Q: What does PBEsol give for a neutral niobium vacancy (V_Nb) (14-fold site) in TaNb2W2Mo (Amm2, no. 38) (24-atom cell)?
A: The N(E) within ~0.4 eV of EF is 0.758 states/eV per atom.

Task: estimate the r2SCAN result for a neutral copper vacancy (V_Cu) (site 1 of 4) in Au5Cu7 (C2/m, no. 12) (36-atom cell).
Answer: N(E) within ~0.4 eV of EF 0.287 states/eV per atom

Q: What does HSE06 give for a ruthenium-for-tantalum substitution (Ru_Ta) in TaS2 (R-3m, no. 166) (1 in 8)?
A: The N(E) within ~0.4 eV of EF is 0.310 states/eV per atom.

Task: estimate the PBEsol result for a molybdenum-for-hafnium substitution (Mo_Hf) in Hf6Zr2N (Fm-3m, no. 225) (1 in 24).
Answer: N(E) within ~0.4 eV of EF 1.050 states/eV per atom

Q: What does LDA give for a silicon-for-aluminum substitution (Si_Al) (2-fold site) in RuAl5 (I4/mcm, no. 140) (10% Si)?
A: The N(E) within ~0.4 eV of EF is 0.388 states/eV per atom.

Task: estimate the r2SCAN result for Cs2BiF6 (P-3m1, no. 164) (remark: doubtful: the average over energy may be far from the value at the Fermi level itself, and can even change the other way).
Answer: N(E) within ~0.4 eV of EF 0.305 states/eV per atom

Q: What does HSEsol give for Ti5P3 (P63/mcm)?
A: The N(E) within ~0.4 eV of EF is 0.620 states/eV per atom.

Q: What does BEEF-vdW give for a cobalt-for-manganese substitution (Co_Mn) (14-fold site) in TiMn3Ir2Al2 (P-4m2, no. 115) (1 in 12) (remark: doubtful)?
A: The N(E) within ~0.4 eV of EF is 0.527 states/eV per atom, the spin polarization near the Fermi level is 75.48 %, the net magnetic moment of the simulation cell (spin only) is 6.109 μ_B and the maximum site-projected spin moment is 2.784 μ_B.

Q: What does HSE06 give for Zr4CoNiPt2 (Pm, no. 6)?
A: The N(E) within ~0.4 eV of EF is 0.559 states/eV per atom and the alloy formation enthalpy from the Pmc21 parent compounds Zr2CoPt and Zr2NiPt is -3.148 meV/atom.

Q: What does N12 give for the neutral oxygen interstitial (O_i) in Hf2IrAl8 (P4/mmm, no. 123) (33-atom cell)?
A: The N(E) within ~0.4 eV of EF is 0.354 states/eV per atom.

Q: What does BEEF-vdW give for VPd9Zn2 (P4/mmm, no. 123)?
A: The N(E) within ~0.4 eV of EF is 0.901 states/eV per atom.

Task: estimate the PBEsol result for Sr5Bi3 (P63/mcm).
Answer: N(E) within ~0.4 eV of EF 0.324 states/eV per atom

Q: What does r2SCAN give for a neutral ytterbium vacancy (V_Yb) in YbCu2 (P6_3/mmc, no. 194) (36-atom cell) (remark: doubtful: the average over energy may be far from the value at the Fermi level itself, and can even change the other way)?
A: The N(E) within ~0.4 eV of EF is 2.913 states/eV per atom.

Q: What does OFR2 give for a neutral Ta vacancy (15-fold site) in Ta4Rh3 (P6/mmm) (28-atom cell)?
A: The N(E) within ~0.4 eV of EF is 0.733 states/eV per atom.

Q: What does mBEEF give for Y3Zn9Al2 (C2/m, no. 12)?
A: The N(E) within ~0.4 eV of EF is 0.430 states/eV per atom.

Task: estimate the r2SCAN result for an iron-for-molybdenum substitution (Fe_Mo) in Mo2Ga2C (P6_3/mmc, no. 194) (1 in 16).
Answer: N(E) within ~0.4 eV of EF 0.391 states/eV per atom, spin polarization near the Fermi level -5.09 %, net magnetic moment of the simulation cell (spin only) 2.272 μ_B and maximum site-projected spin moment 2.500 μ_B